First-principles data

At the r²SCAN+rVV10 level, rs-GaN with 8.33 cation% Fe (zero pressure, one Ga₄₄Fe₄N₄₈ SQS) (remark: an electronic state is unsure) shows a mean net Bader charge of Ga of 1.76 e, a mean net Bader charge of Fe of 1.62 e and a mean net Bader charge of N of -1.75 e.

At the r²SCAN+rVV10 level, zb-GaN:Ca,Sn with Ca on 25% and Sn on 25% of cation sites (zero pressure, one Ga₂₄Ca₁₂Sn₁₂N₄₈ SQS) shows a mean net Bader charge of Ga of 1.61 e, a mean net Bader charge of Sn of 1.95 e, a mean net Bader charge of Ca of 1.45 e and a mean net Bader charge of N of -1.65 e.

According to r²SCAN+rVV10, gallium and vanadium co-doped o-HfO₂ (Pbcn), dopant contents 9.38% Ga and 9.38% V of cation sites (zero pressure, one Hf₂₆Ga₃V₃O₆₄ SQS) has a mean net Bader charge of Ga of 2.04 e, a mean net Bader charge of Hf of 2.73 e, a mean net Bader charge of V of 2.38 e and a mean net Bader charge of O of -1.32 e.

According to r²SCAN+rVV10, layered hexagonal (held flat) GaN with Ca on 8.33% of the cation sites and Si on 8.33% of the cation sites (clamped to the wurtzite phase's (0001) plane at 0% biaxial strain, one quasi-random Ga40Ca4Si4N48 cell) has a mean net Bader charge of Ga of 1.68 e, a mean net Bader charge of Ca of 1.39 e, a mean net Bader charge of Si of 3.12 e and a mean net Bader charge of N of -1.77 e.